When a-Se-S-Sb (26 at.% S and 23 at.% Sb, balance Se) is calculated with r²SCAN+rVV10, the mean number of nearest neighbours is 2.260 and the energy of formation is -0.060 eV atom⁻¹.